a learned potential, in random cells that it relaxed and DFT didn't gives Ag1 B1 O4 Si1 [R-3m] (pair: B Si) an ordering energy from a machine-learned potential of 76 meV per atom.
r2SCAN predicts that Ca1 Sn2 [Cmcm] has a V/N of 27.7 Å³ per atom.
r2SCAN with independent particles and G0W0's gap gives Ca3 N7 P3 [P2/c] (gap: G0W0, wavelength: 589, thickness: 500) a polarization-dependent absorption edge shift of 0.21 eV, an α(589 nm) of 0.00 per μm, a photovoltaic efficiency limit for an absorber thickness of 500 nm of 0.0 %, an electronic contribution to the relative permittivity at the independent-particle level of 3.94 and an Abbe's number of 43.9.
r2SCAN+rVV10 gives H2 O2 Pb1 [Pmn21] a density of 6.62 g cm⁻³, an energy relative to competing phases of 51 meV per atom and an E_coh of 3.80 eV/atom. As measured, H2 O2 Pb1 (phase not stated) has a density of 5.69 g/cm³.